Within r2SCAN with HSE06 band edges, P_Cd in cadmium germanium phosphide chalcopyrite is found to have a spectral width of the emission at T = 300 K (h⁺ capture, initial q = 0) of 0.33 eV.

C_O in zinc diselenite (Pbcn, no. 60) (site 4c at 0 0.43 0.25) was studied in r2SCAN with HSE06 band edges (remark: further charges may be stable), where its emission FWHM at 300 K for electron capture in charge state -1 equals 0.65 eV.

F_Se in Ga1 P1 S3 Se1 (P1, no. 1) was studied in r2SCAN with HSE06 band edges, where its emission FWHM at 300 K for electron capture in charge state 0 equals 0.55 eV.

Cr_Sb in Rb1 S2 Sb1 (P-1, no. 2) (site 2i at 0.28 0.99 0.59) was studied in r2SCAN+rVV10 with HSE06 band edges (remark: further charges may be stable), where its spectral width of the emission at T = 300 K (h⁺ capture, initial q = -1) equals 0.43 eV.

La on Sn's site in rutile SnO2 (P42/mnm) was studied in r2SCAN with HSE06 band edges (remark: further charges may be stable), where its emission FWHM at 300 K for electron capture in charge state 0 equals 0.65 eV.

Within r2SCAN+rVV10 with HSE06 band edges, F_Se in Ge4 S1 Se3 (P-1, no. 2) (site 2i at 0.3 0.81 0.85) is found to have a spectral width of the emission at T = 300 K (h⁺ capture, initial q = -1) of 0.24 eV.

Within r2SCAN with HSE06 band edges, Vac_P in Al1 Ca3 P3 (Pnma, no. 62) (site 4c at 0.24 0.25 0.63) (remark: further charges may be stable) is found to have an emission FWHM at 300 K for electron capture in charge state +2 of 0.40 eV.

Within r2SCAN with HSE06 band edges, N_O in high-temperature barium germanate (site 4a at 0.21 0.29 0.95) is found to have an emission FWHM at 300 K for electron capture in charge state 0 of 0.69 eV.

Within r2SCAN with HSE06 band edges, interstitial H in Bi14O16(SeO4)5 (C2) is found to have an emission FWHM at 300 K for electron capture in charge state 0 of 0.73 eV.

Vac_N in N8 O6 P6 Sr3 (P-3, no. 147) (site 6g at 0.03 0.33 0.39) was studied in r2SCAN with HSE06 band edges (remark: further charges may be stable), where its emission FWHM at 300 K for electron capture in charge state 0 equals 0.80 eV.

Se vacancy in rock-salt SrSe (Fm-3m) was studied in r2SCAN+rVV10 with HSE06 band edges (remark: further charges may be stable), where its emission FWHM at 300 K for electron capture in charge state +2 equals 0.37 eV.

N on O's site in smithsonite (ZnCO3) (R-3c) was studied in r2SCAN with HSE06 band edges, where its emission FWHM at 300 K for electron capture in charge state 0 equals 0.86 eV.

Within r2SCAN with HSE06 band edges, Nb_Zr in antipolar orthorhombic zirconia is found to have a spectral width of the emission at T = 300 K (h⁺ capture, initial q = 0) of 0.63 eV.

Within r2SCAN with HSE06 band edges, O_F in strontium magnesium fluoride (Cmc2_1, no. 36) (site 4a at 0 0.08 0.57) (remark: further charges may be stable) is found to have an emission FWHM at 300 K for electron capture in charge state 0 of 0.85 eV.

Vac_N in Be1 Ge1 N2 (I-42d, no. 122) was studied in r2SCAN with HSE06 band edges, where its spectral width of the emission at T = 300 K (h⁺ capture, initial q = 0) equals 0.54 eV.

N on Ge's site in MgGeN2 (Cm) (site 2a at 0.5 0 0.51) was studied in r2SCAN with HSE06 band edges, where its spectral width of the emission at T = 300 K (h⁺ capture, initial q = -1) equals 0.56 eV.